Calculated properties

Formula & Symmetry & Case & Method & Remark & Result \\
\hline
MgSc2O & R3m & (11-20) surface, 9.6 Å film & DFT (LDA) & - & density of states within about 0.2 eV of the Fermi level 0.943 states/eV per atom \\
CoGa$_2$ (010) & Fddd, No. 70 & 6.5-Å-thick slab & DFT (r2SCAN) & - & density of states within about 0.2 eV of the Fermi level 0.748 states/eV per atom \\
Ga$_3$Ge$_2$Y$_3$Zn & P$\bar{6}$2m, No. 189 & - & DFT (r2SCAN) & - & density of states within about 0.2 eV of the Fermi level 0.300 states/eV per atom \\
MoSiTa (010) & Ima2, No. 46 & 6.0-Å-thick slab & vdW-DF-cx & - & density of states within about 0.2 eV of the Fermi level 0.763 states/eV per atom \\
Co$_3$Cu$_4$ & I4mm, No. 107 & - & DFT (r2SCAN) & - & density of states within about 0.2 eV of the Fermi level 0.583 states/eV per atom; spin polarisation near the Fermi level -55.09 %; largest spin moment on one atom 1.958 μB \\
Sc2SeS & R3m & - & DFT (PBEsol) & - & density of states within about 0.2 eV of the Fermi level 0.213 states/eV per atom; mean Fermi velocity 2.768 10⁵ m/s; shear modulus (Hill average) 63.13 GPa; Young's modulus (Hill average) 156.7 GPa; elastic constant C11 170.1 GPa; elastic constant C12 53.70 GPa \\
Rh$_3$SbZn$_2$ (11$\bar{2}$0) & P$\bar{3}$m1, No. 164 & 6.5-Å-thick slab & SCAN+rVV10 & - & density of states within about 0.2 eV of the Fermi level 0.563 states/eV per atom \\
IrNiSb$_2$Sr (100) & P4/nmm, No. 129 & 11.4-Å-thick slab & DFT (PBEsol) & - & density of states within about 0.2 eV of the Fermi level 0.655 states/eV per atom \\
As$_2$MgNi$_4$ (001) & P4$_2$/mnm, No. 136 & 3.7-Å-thick slab & DFT (PBEsol) & - & density of states within about 0.2 eV of the Fermi level 1.029 states/eV per atom \\
N$_2$Ti$_3$Zr (010) & Amm2, No. 38 & 3.5-Å-thick slab & hybrid DFT (HSE06) & - & density of states within about 0.2 eV of the Fermi level 0.585 states/eV per atom \\
BaZnSn2 & Cmcm & (001) surface, 9.5 Å film & DFT (PBEsol) & - & density of states within about 0.2 eV of the Fermi level 0.550 states/eV per atom \\
Al$_7$Ta$_6$ & - & (10$\bar{1}$1)-oriented film, about 13 Å thick, with germanium in place of the outermost aluminum & DFT (PBEsol) & - & density of states within about 0.2 eV of the Fermi level 0.640 states/eV per atom \\
Ag3Zn3Al & P63/m & (0001) surface, 4.4 Å film & DFT (PBEsol) & doubtful & density of states within about 0.2 eV of the Fermi level 0.558 states/eV per atom \\
Ga$_2$Gd (11$\bar{2}$0) & P6/mmm, No. 191 & 6.3-Å-thick slab & HSE12s & - & density of states within about 0.2 eV of the Fermi level 0.664 states/eV per atom; spin polarisation near the Fermi level 17.51 %; largest spin moment on one atom 7.273 μB \\
titanium monosilicide (010) & Cmmm, No. 65 & 10.3-Å-thick slab & DFT (LDA) & - & density of states within about 0.2 eV of the Fermi level 0.776 states/eV per atom \\
LuSn$_2$ & Cmcm, No. 63 & - & hybrid DFT (HSE06) & - & density of states within about 0.2 eV of the Fermi level 0.345 states/eV per atom \\
PdTi$_2$ & - & (101)-oriented film, thickness ≈ 12 Å & hybrid DFT (HSE06) & - & density of states within about 0.2 eV of the Fermi level 0.633 states/eV per atom \\
BaGa$_2$Ge$_2$ (10$\bar{1}$1) & P$\bar{3}$m1, No. 164 & 10.0-Å-thick slab & DFT (PBEsol) & - & density of states within about 0.2 eV of the Fermi level 0.131 states/eV per atom \\
CoPd2Al3 & P4/mmm & (110) surface, 6.2 Å film & DFT (PBEsol) & - & density of states within about 0.2 eV of the Fermi level 0.526 states/eV per atom; spin polarisation near the Fermi level -13.19 %; largest spin moment on one atom 0.365 μB \\
GeV$_7$ & I4/mmm, No. 139 & - & hybrid DFT (HSE06) & - & density of states within about 0.2 eV of the Fermi level 0.868 states/eV per atom \\
MoN$_2$Ti$_3$ (100) & C2/m, No. 12 & 12.7-Å-thick slab & DFT (PBEsol) & - & density of states within about 0.2 eV of the Fermi level 0.690 states/eV per atom \\
Pd4Ag5 & I4/mmm & (001) surface, 4.0 Å film & DFT (r2SCAN) & doubtful & density of states within about 0.2 eV of the Fermi level 0.522 states/eV per atom \\
AuPd$_3$ (100) & I4/mmm, No. 139 & 9.8-Å-thick slab & v2-sregTM & - & density of states within about 0.2 eV of the Fermi level 1.533 states/eV per atom \\
Nb$_3$Ta$_4$ (0001) & R$\bar{3}$m, No. 166 & 6.6-Å-thick slab & v2-sregTM & - & density of states within about 0.2 eV of the Fermi level 1.070 states/eV per atom \\